1. rhombohedral bismuth [R$\bar{3}$m, rhombohedral]: PW91 (remark: doubtful) DOS near E$_F$ (about ±0.4 eV) 0.191 states/eV per atom
2. Ti6CN5 [P2/m], +1.12% shear strain between [010] and [100]: DFT (LDA) DOS near E$_F$ (about ±0.4 eV) 0.375 states/eV per atom